First-principles data

crystal	space group	case	functional	remark	result
non-crystalline In–Ga–Zn oxide with [In]:[Ga]:[Zn] = 2:1:1	-	H atom (neighbours Zn at 1.69 Å (which has 4 O), In at 1.91 Å (5 O); nearest O at 2.48 and 2.49 Å) at interstitial H (charge -1; as H on metal; nearest metals Zn at 1.7 Å, In at 1.9 Å, In at 2.6 Å, Zn at 2.7 Å and In at 3.0 Å)	LAK on r2SCAN geometries	such values missed their lab check, which had only other elements; a learned potential made the glass; usually not the lowest form at this charge	quadrupole coupling C_Q of ²H 0.044 MHz; field-gradient asymmetry η 0.50
a-HfO2 (6.7 OH/nm²)	-	surface O atom (bonded to 3 Hf, and to Hf of the adsorbate; 3.7 Å below the adsorbate-free surface's top heavy atom; one of 2 alike) beside intact adsorbed HfF4, surface coverage 0.84 nm⁻²	PBEsol ΔSCF on r2SCAN+rVV10 geometries	its lab check passed, but had no case like this; one small patch, and a learned potential made the glass	core-level O 1s binding energy (from the vacuum level of the adsorbate-free surface, calibrated to one measured line) 535.07 eV; core-level O 1s binding-energy shift (relative to the substrate's own line) 0.56 eV
interstitial molecular O2 in amorphous indium zinc oxide (In:Zn = 2:1)	-	at a site beside a void where it rests at charge 0 as a triplet O2 molecule, with O bonded to Zn at 2.18 Å, In at 2.62 Å, and O bonded to In at 2.59 Å	HSE06	a learned potential made the glass; not checked against measurements, and a related check on crystals missed; one site in one model	transition level below conduction band (0/-2) 0.44 eV
BN	F-43m	B monovacancy, charge -2, spin 1/2, about C3v symmetry, nucleus: B with 4 N at 1.47 to 1.60 Å, 3.06 Å from the atom with the most spin, mean of 6 alike	r2SCAN on HSE06 geometries	-	quadrupole coupling eQVzz/h of ¹¹B -1.39 MHz; net spin on the atom (in its Voronoi cell) -0.002 electrons